Simulation summary

TaMo2 [I4/mmm] | r²SCAN | density ρ 12.64 g/cc | signed distance to the hull of all other phases (positive above) -7 meV per atom | E_coh 6.59 eV per atom | DOS(EF) 0.37 per eV per atom
alpha-Ca, H_{i} | r²SCAN | E_bind (single H interstitial) 1.60 eV | ΔV_rel(H_i) -4.0 Å^3 | Δμ_tot of the cell upon incorporation of a single H atom 1.01 Bohr magnetons
pyrochlore Ti2Lu2O7 | the study of doping limits (r2SCAN, against HSE06's band edges) | depth of the n-type pinning level below the bottom of the conduction band 0.68 eV | VBM-referenced Fermi energy at the hole-doping limit 1.61 eV
orthorhombic InBiO2 [Imma, orthorhombic] | HSE06 | calculated electronic band gap 0.00 eV
monoclinic BeY4Br5 [C2/m, monoclinic] | r²SCAN | bulk modulus B0 28 GPa
ilmenite-type MnMgO3 | HSE06, on the structure from r2SCAN+U | clamped-ion dielectric permittivity ε(∞) 4.97
NiAs-type IrSb(10-10) | GGA-PBEsol | surface energy σ 1.05 J m⁻²
Zr6CuO [P-1], (1-11) surface | r2SCAN+rVV10 | surface energy σ 1.95 J m⁻²
orthorhombic AlTa3 [Cmcm, orthorhombic] | LDA | volume 16.6 A^3/atom
tetragonal ZnRb2GeTe4 [I-42m, tetragonal] | a fit to the RPA's screening (on r2SCAN's bands) | range-separation parameter of the model dielectric function 1.13 Å⁻¹
thortveitite-type In2Si2O7(110) | band alignment in G0W0 (on r2SCAN's bands) | electron affinity from one-shot GW 3.70 eV
monoclinic OsLa16O16Se3S8 [Cm, monoclinic] | r²SCAN | density ρ 5.80 g/cc | signed distance to the hull of all other phases (positive above) 134 meV per atom | E_coh 6.40 eV per atom